Calculated properties

With PET-OMat-S (machine-learned potential), we obtain for a neutral vacancy on the Na sublattice (site 2 of 2) in BaNaBO3 (C2/m) (48-atom cell, from the pure elements) a formation enthalpy of 2.63 eV.
Calculations on a neutral vacancy on the Hg sublattice (5-fold site) in Hg2OCl (C2/c) (32-atom cell, from the pure elements) with AM05 (remark: doubtful: it includes the strain energy of another functional's geometry) yield a formation enthalpy of 2.16 eV.
Calculations on a neutral vacancy on the Nb sublattice (site 2 of 2) in Ti-Nb-W-Al compound TiNb2WAl12 (Cmm2) (48-atom cell, from the pure elements) with GGA-PBEsol yield a formation enthalpy of 2.47 eV.
With r²SCAN, we obtain for a neutral interstitial B atom in hafnium tantalum carbide Hf5Ta2C7 (P-1) (28-atom cell, from the pure elements) a formation enthalpy of 3.85 eV.
With GGA-PBEsol, we obtain for a neutral vacancy on the Te sublattice in Sn2Pb2Se3Te (Pmmm) (32-atom cell, from the pure elements) a formation enthalpy of 1.79 eV.
With PET-MAD-S 1.6 (machine-learned potential), we obtain for a neutral interstitial F atom in GeSi7C7Sn (Pmm2) (32-atom cell, from the pure elements) a formation enthalpy of -0.70 eV.
With GGA-PBEsol, we obtain for a neutral In vacancy (site 4 of 5) in Ag3In5 (Pmm2) (32-atom cell, In-rich) a formation enthalpy of 0.37 eV.
With BEEF-vdW, we obtain for a neutral N vacancy (next to 2 Al and 2 In) in In2GaAl2N5 (I-4m2) (50-atom cell, from the pure elements) (remark: doubtful: it includes the strain energy of another functional's geometry) a formation enthalpy of 2.78 eV.
Calculations on a neutral vacancy on the F sublattice (site 1 of 2) in niobium fluoride Nb2F5 (Im-3m) (42-atom cell, Nb-rich) with GGA-PBEsol yield a formation enthalpy of 1.16 eV.
With GGA-PBEsol, we obtain for a neutral vacancy on the Ta sublattice (site 2 of 2) in tantalum tungsten vanadium sulfide Ta2WVS8 (Pmm2) (24-atom cell, from the pure elements) (remark: doubtful: it includes the strain energy of another functional's geometry) a formation enthalpy of 5.49 eV.
With HSE, we obtain for a neutral Pt interstitial in Pt2NiCuAl6 (P3m1) (30-atom cell, from the pure elements) (remark: doubtful: it includes the strain energy of another functional's geometry) a formation enthalpy of -1.97 eV.
Calculations on a neutral Al vacancy (site 2 of 2) in In2GaAl3Sb6 (Pmm2) (48-atom cell, from the pure elements) with HSE (remark: doubtful: it includes the strain energy of another functional's geometry) yield a formation enthalpy of 3.44 eV.
Calculations on a neutral vacancy on the Zn sublattice in ZnAg2GeTe4 (I-42m) (32-atom cell, from the pure elements) with HSE (remark: doubtful: it includes the strain energy of another functional's geometry) yield a formation enthalpy of 2.27 eV.
With TM, we obtain for a neutral vacancy on the La sublattice in Ca-La compound Ca3La2 (R-3m) (35-atom cell, Ca-rich) (remark: doubtful: it includes the strain energy of another functional's geometry) a formation enthalpy of 2.08 eV.
With GGA-PBEsol, we obtain for a neutral Cu-on-Te antisite in CaLaCuSe2Te (Cmcm) (36-atom cell, from the pure elements) a formation enthalpy of 3.73 eV.
With mBEEF, we obtain for a neutral vacancy on the Si sublattice (site 4 of 7) in SiGe (P1) (28-atom cell, Ge-rich) (remark: doubtful: it includes the strain energy of another functional's geometry) a formation enthalpy of 3.63 eV.